Q: What does GLLB-SC give for BaPbS2 (space group Pm)?
A: The average electron effective mass is 0.35 m_e.

Q: What does MS-B86bl give for TiSi3C4 (space group P3m1, no. 156)?
A: The average electron effective mass is 1.01 m_e.

Q: What does r²SCAN+SOC give for HfPt2S2Se4 (space group C2/m, no. 12) (remark: doubtful)?
A: The average electron effective mass is 0.77 m_e.

Task: estimate the LDA result for In2SSe2 (space group Cc).
Answer: average electron effective mass 0.13 m_e

Q: What does rVV10 give for CrAlS3 (space group Cmc21)?
A: The average electron effective mass is 1.04 m_e.

Task: estimate the HSE06 result for Ga3AlP3Sb (space group Amm2, no. 38).
Answer: average electron effective mass 0.31 m_e

Task: estimate the PBEsol result for ZnInGaS4 (space group I-4, no. 82).
Answer: average electron effective mass 0.19 m_e

Q: What does HLE16 give for In5P3As2 (space group C2)?
A: The average electron effective mass is 0.06 m_e.

Task: estimate the r²SCAN+D3(BJ) result for wolframite-type GaTaO4 (space group P2/c, no. 13).
Answer: average electron effective mass 0.92 m_e

Task: estimate the PBEsol result for Sr3Ga2O6 (space group I4/mmm, no. 139).
Answer: average electron effective mass 0.34 m_e

Q: What does r2SCAN give for Nb2Co2GaSb (space group I-42d, no. 122) (remark: doubtful)?
A: The average electron effective mass is 0.30 m_e.

Task: estimate the r2SCAN result for Ga4AlAs4N (space group P1, no. 1).
Answer: average electron effective mass 0.08 m_e

Q: What does HLE16 give for ordered AlAs0.2Sb0.8 (space group Imm2, no. 44)?
A: The average electron effective mass is 0.10 m_e.

Q: What does r2SCAN give for Sb3O4Br (space group P4/mmm)?
A: The average electron effective mass is 0.27 m_e.

Task: estimate the PBEsol+D3 result for HgZn5S3Se3 (space group P3m1, no. 156).
Answer: average electron effective mass 0.11 m_e

Task: estimate the HSE06 result for CaSnSe2 (space group R-3m).
Answer: average electron effective mass 0.22 m_e